Simulation summary

hydroxylated monoclinic HfO2(001), with 7.6 bridging OH per nm², then modified (OH replaced by Cl: 0.9 per nm²), recoil ejection of Cl from the surface, kick along the outward normal to the Cl atom, which has 2 Cl-Hf bonds to the surface and is outermost, 1.06 nm² cell at 0 K by r2SCAN molecular dynamics (remark: not checked against measurements) → estimated outward kinetic energy of the ejected Cl atom after a recoil of 6.884 eV 0.44 eV, estimated outward kinetic energy of the ejected Cl atom after a recoil of 7.768 eV 1.35 eV